Simulation summary

formula, space group, functional, remark, formation energy per atom [eV atom⁻¹]
ZrScInC, P-6m2, rev-vdW-DF2, doubtful: it includes the strain energy of another functional's geometry, -0.69
trigonal B2NSb, P3m1, SevenNet-0 (machine-learned potential), doubtful: it includes the strain energy of another functional's geometry, 0.55
hexagonal LiB, P63/mmc, r²SCAN+rVV10, -, -0.22
rhombohedral CuPbSTe, R3m, PET-OMat-S (machine-learned potential), doubtful: it includes the strain energy of another functional's geometry, -0.07